Simulation summary

ZrSi3O8 [P2/m] by PW91 => average electron effective mass 0.84 m_e
Zn6S2Se3Te [Cm], -1.2% uniaxial strain along [010] by PBE+D3(BJ) => average electron effective mass 0.12 m_e
Mg4S2TeSe [P-4m2] by PBEsol => average electron effective mass 0.25 m_e
Cd3ZnTe4 [Pm] by GLLB-SC => average electron effective mass 0.09 m_e
Pb4SSe3 [Pmm2] by rev-vdW-DF2 (remark: doubtful: the gap is so narrow that the bands may be inverted) => average electron effective mass 0.13 m_e
SnSi4C5 [Cm] by PBEsol => average electron effective mass 0.29 m_e
KYSn2O6 [P4/mmm] by PBEsol => average electron effective mass 0.22 m_e
YTaO4 [Cmmm] by r2SCAN (remark: doubtful) => average electron effective mass 0.89 m_e
GeSi13 [R3m], (0001)-plane biaxial strain: -1% by optB88-vdW => average electron effective mass 0.27 m_e
In2ScAlN4 [Cm], uniaxial [100] strain of -2% by PBE => average electron effective mass 0.19 m_e
ZrSi7C8 [P3m1] by PBE => average electron effective mass 0.96 m_e
defect chalcopyrite HgGa2Se4, uniaxial [001] strain of +0.75% by PBEsol => average electron effective mass 0.10 m_e